Calculated properties

SrIn2I4 (C2/m) by HSE -> lattice parameter along the a axis 15.98 Å, b 4.803 Å, c-axis length 10.47 Å, theoretical density 4.226 g/cm3, mean NN distance 3.285 Å, angle β between the conventional lattice vectors a and c 126.2 degrees
Na3MoCl6 (P-31c), Cr substituting for Mo, 1 in 4 by GGA-PBEsol -> total spin magnetic moment of the cell 12 μ_B, largest atomic spin magnetic moment 2.755 μ_B
Ti2NiAl (I4/mmm), neutral vacant Ni site (Va(Ni)), 32-atom simulation cell by r²SCAN -> mean outward relaxation of the nearest neighbours around the defect -0.071 Å, largest host-atom relaxation distance 0.216 Å
La2Zn3Ga2 (C2/m) by r²SCAN -> average distance d_avg from Zn to the 2 nearest atoms 2.567 Å
Co2PtNi2 (001) surface (C2/m), d_slab = 4.0 Å by r²SCAN (remark: doubtful: it includes the strain energy of another functional's geometry) -> specific surface energy 2.49 J/m^2
HgZn2S3 (P21), (110) surface, 11.4 Å film by GGA-PBEsol -> specific surface energy 0.35 J/m^2
strontium hexafluorogermanate (R-3), neutral vacant F site (Va(F)), 32-atom simulation cell by r²SCAN (remark: doubtful: the result may have an error that comes from the set-up or the analysis) -> mean outward relaxation of the nearest neighbours around the defect -0.155 Å
MnO (R-3m), Fe substituting for Mn, under -3.6% of biaxial strain in the (0001) plane, 1 in 14 by LDA -> theoretical largest energy gap near the Fermi level 0.504 eV, theoretical HOMO-LUMO gap 0.000 eV [experiment: undoped MnO (Fm-3m): band gap = 3.6 eV (298 K)]
HgZn2SSe2 (Cm), neutral antisite Zn on the Hg sublattice (Zn(Hg)), 36-atom supercell, elemental reference states by HSE -> ΔEf -1.17 eV
Ti2RuAu (P4/mmm), (110) surface, 4.3 Å film by r²SCAN+SOC -> DOS near EF (about ±0.2 eV) 1.028 states/eV per atom
In2Al3P5 (Cm), Cd substituting for Al (Cd(Al)) (site 2 of 3), 1 of 9 replaced by HSE -> theoretical largest energy gap near the Fermi level 2.224 eV, theoretical HOMO-LUMO gap 0.000 eV
Mg2RuCoSb2 (C2/c), neutral vacant Co site (Va(Co)), 24-atom supercell, elemental reference states by HSE (remark: doubtful: it includes the strain energy of another functional's geometry) -> ΔEf -0.60 eV
ScTiMn4 (F-43m), Ta substituting for Sc (Ta(Sc)), 1 of 4 replaced by PBEsol+DMFT -> long-time d-shell moment in the paramagnet (maximum over sites) 0.804 μ_B, max. d-shell μ_inst 2.201 μ_B
Nb3Mo (P4/mmm), neutral vacant Mo site (Va(Mo)), 32-atom simulation cell by rev-vdW-DF2 -> DOS near EF (about ±0.4 eV) 1.126 states/eV per atom
Rb2ZrCl4Br2 (I4/m) by PET-MAD-S 1.6+D3(BJ) (machine-learned potential) -> Hill-averaged shear modulus GH 6.77 GPa, VRH-averaged elastic modulus E 17.63 GPa, single-crystal elastic constant C11 26.59 GPa, single-crystal elastic constant C12 6.20 GPa, single-crystal elastic constant C13 11.71 GPa, single-crystal elastic constant C33 20.95 GPa
Ti6Co7 (R-3m) by MACE-MPA-0 (machine-learned potential) -> bulk modulus K 165 GPa
YScCu (I4mm), neutral vacant Sc site (Va(Sc)), 27-atom simulation cell by HSE -> DOS near EF (about ±0.4 eV) 0.710 states/eV per atom
alpha-uranium trioxide (P-3m1), neutral He interstitial defect (He(i)), O-rich case, periodic cell with 36 atoms by OFR2 (remark: doubtful: it includes the strain energy of another functional's geometry) -> ΔEf 0.83 eV
Pd3Tl2SeS (R3m) by PET-OMAD-S (machine-learned potential) -> bulk modulus K 63 GPa
BaAgCrTe3 (P2_1/m) by r²SCAN -> magnetization M 0.50 μ_B/atom
Ir2NiCu2Al3 (Cmm2), neutral antisite Ir on the Cu sublattice (Ir(Cu)), 32-atom supercell, elemental reference states by HSE (remark: doubtful: it includes the strain energy of another functional's geometry) -> ΔEf -0.19 eV
Cs4Cu2SbBi (Amm2), Zn substituting for Cu (Zn(Cu)), 1 of 8 replaced by HLE16 -> total spin magnetic moment of the cell 0.997 μ_B, largest atomic spin magnetic moment 0.106 μ_B
Cs3ReO5 (Cmcm) by HSE -> theoretical largest energy gap near the Fermi level 4.192 eV, theoretical HOMO-LUMO gap 4.192 eV
HfGe2 (P6222), (0001) surface, 11.6 Å film by LDA -> workfunction 4.08 eV